Calculated properties

Calculations on cobalt platinum ruthenium silicide (CoPtRu₂Si₅) (space group P3m1) (constrained to the CoPtNi₂Si₅ lattice) with HSEsol yield a calculated bandgap of 0.00 eV.
With r²SCAN, we obtain for the Ta-Nb-Mo compound TaNb₂Mo₁₃ (space group P4/mmm) a volume of 16.0 Å³ per atom.
With PBEsol, we obtain for a sheet of W2S3Te (remark: doubtful) a CBM effective mass of 0.48 m_0.
Calculations on potassium mercury tin sulfide (K₂HgSnS₄) (space group C2) with TASK yield a calculated bandgap of 2.90 eV.
With PBEsol, we obtain for Ba₂SH₂ (space group I4/mmm) a calculated minimum vertical band gap of 2.316 eV.
With rigid-ion Morse (force field), we obtain for magnesium zinc oxide (Mg₄Zn₃O₇) (space group R3m) a volume of 9.3 Å³ per atom.
Calculations on the Mn-Fe-Co-Ni compound MnFeCo₂Ni (space group Fmm2) (+2.4% biaxial strain in (001), no Poisson relaxation) with PBEsol yield a density of states within about 0.2 eV of the Fermi energy of 1.502 states/eV per atom, a spin polarization near the Fermi level of -11.58 %, a maximum site-projected spin moment of 2.302 μ_B, a strain energy of 18.26 meV per atom and an avg. in-plane stress (+ = tension) of 10.74 GPa.
Calculations on NiPtBi3 (space group P21/m) (-0.75% uniaxial strain along [001]) with HSE12s yield a density of states within about 0.2 eV of the Fermi energy of 0.435 states/eV per atom.
Calculations on 1T-TiSeS (space group P3m1) with rev-vdW-DF2 yield a density of states within about 0.2 eV of the Fermi energy of 0.273 states/eV per atom, a Fermi velocity averaged over the Fermi surface of 3.350 10⁵ m/s, an isotropic shear modulus μ (Hill approximation) of 26.75 GPa, a Young's modulus E in the Hill approximation of 65.00 GPa, a stiffness matrix element C11 of 120.8 GPa and a stiffness matrix element C12 of 26.51 GPa.
Calculations on C₆H₁₄Cl₄CoAs₂ (space group P2₁/c) with rVV10 yield a volume of 11.8 Å³ per atom.
With SevenNet-l3i5 (machine-learned potential), we obtain for strontium platinum nickel oxide (Sr₂PtNiO₆) (space group R3̄) a stiffness matrix element C44 of 36.44 GPa, a VRH Poisson's ratio of 0.388, an aggregate compressional wave velocity V_P of 5.053 km/s, a polycrystalline transverse sound velocity of 2.161 km/s and a Debye temperature from elastic wave velocities of 310.8 K.
Calculations on thallium rhodium selenide (TlRhSe₂) (space group R3̄m) (constrained to the KRhSe₂ lattice) with PET-OMat-S (machine-learned potential) yield a B_0 of 43 GPa.